First-principles data

[DFT (r2SCAN)] Ru4Ni2AlGa5 in I4mm: mean density of states in a window of roughly ±0.4 eV centred on E_F = 0.544 states/eV per atom, polycrystalline shear modulus in the Voigt-Reuss-Hill approximation = 97.84 GPa, Hill Young's modulus E_H = 253.1 GPa, ω_max(Γ) of the simulation cell = 324.9 cm-1, Ru₂NiAl₃–Ru₂NiGa₃ mixing energy (P4/mmm endmembers as reference) = 0.283 meV/atom, isotropic Poisson ratio (VRH) = 0.293
[DFT (LDA)] CaRhSi₅ in No. 123: E_form = -0.25 eV per atom